Computed values

According to HSE06, a Se atom occupying a S lattice site (site 3 of 3) in monoclinic Ag₂SiS₃ [P2₁/c] (sublattice concentration 1/12) has a calculated largest gap near EF of 2.441 eV and a calculated electronic gap between occupied and empty levels of 2.441 eV.

At the LDA level, a neutral Al antisite on the P site (next to 2 Al and 2 B) in monoclinic GaAl₃B₂P₆ [C2] (36-site supercell) shows a calculated largest gap near EF of 0.378 eV and a calculated electronic gap between occupied and empty levels of 0.378 eV.

According to HSE06, a neutral Li vacancy (site 3 of 3) in Li3LuBr6 [C2] (30-atom cell) has a calculated largest gap near EF of 5.691 eV and a calculated electronic gap between occupied and empty levels of 0.000 eV.

According to LDA, monoclinic Ba₂Ag₅BiS₆ [C2/m] has a calculated largest gap near EF of 1.091 eV and a calculated electronic gap between occupied and empty levels of 1.091 eV.

According to r2SCAN, P substituting for S in CsAcS2 [R-3m] (1 in 14) has a calculated largest gap near EF of 1.525 eV and a calculated electronic gap between occupied and empty levels of 0.636 eV.

According to r2SCAN, a Pb atom occupying an Ag lattice site in monoclinic AgH₃NBr [P2₁/m] (sublattice concentration 1/8) has a calculated largest gap near EF of 1.807 eV and a calculated electronic gap between occupied and empty levels of 0.709 eV.

According to HSE06, a Se atom occupying an O lattice site (2-fold site) in monoclinic AuAsO₃ [C2/m] (sublattice concentration 1/24) has a calculated largest gap near EF of 0.427 eV and a calculated electronic gap between occupied and empty levels of 0.427 eV.

At the DD-r2SCANH level, double perovskite NaMgLaTeO₆ shows a calculated largest gap near EF of 5.787 eV and a calculated electronic gap between occupied and empty levels of 5.787 eV.

According to HISS, a Zr atom occupying an Y lattice site in rhombohedral YTlSeTe [R3m] (sublattice concentration 1/7) (remark: doubtful) has a calculated largest gap near EF of 1.000 eV.

At the PBEsol level, an In atom occupying a Hf lattice site (site 2 of 2) in tetragonal Hf₃ZrO₈ [I-42m] (sublattice concentration 1/12) shows a calculated largest gap near EF of 4.258 eV and a calculated electronic gap between occupied and empty levels of 0.000 eV.

At the HSE06 level, H substituting for O (site 1 of 2) in MgMn2SnO6 [R3] (1 in 24) shows a calculated largest gap near EF of 1.990 eV, a calculated electronic gap between occupied and empty levels of 1.990 eV, a total spin moment per cell of 33 Bohr magnetons and a largest single-site spin moment (m_max) of 4.325 Bohr magnetons.

According to SCAN0, Cd2Zn5S6Se [R3m] has a calculated largest gap near EF of 2.740 eV and a calculated electronic gap between occupied and empty levels of 2.740 eV.

At the mBEEF level, monoclinic Ga₅P₂AsSb₂ [C2] shows a calculated largest gap near EF of 0.566 eV and a calculated electronic gap between occupied and empty levels of 0.566 eV.

According to HSE06, a Li atom occupying a Sn lattice site in 2H-tin(IV) sulfide (11.1% Li substitution) (remark: doubtful: the moment doesn't fit the electron count, so bands are partly filled on this k-mesh) has a calculated largest gap near EF of 1.326 eV, a calculated electronic gap between occupied and empty levels of 0.000 eV, a total spin moment per cell of 0.753 Bohr magnetons and a largest single-site spin moment (m_max) of 0.112 Bohr magnetons. Measurements on SnS2 (P-3m1) find a band gap of 2.28 eV (single crystal, p-type, halogen-free vapor transport, 5% excess sulfur).

At the DD-RSH-CAM level, As substituting for N (next to 1 Ge and 3 Sc) in Sc6ZnGeN8 [P-42m] (1 in 16) shows a calculated largest gap near EF of 2.804 eV and a calculated electronic gap between occupied and empty levels of 2.804 eV.

According to GW (G0W0 from HSE06), a neutral vacant Al site in monoclinic YInAlN₃ [P2₁] (36-site supercell) (remark: doubtful) has a calculated largest gap near EF of 1.895 eV and a calculated electronic gap between occupied and empty levels of 1.895 eV.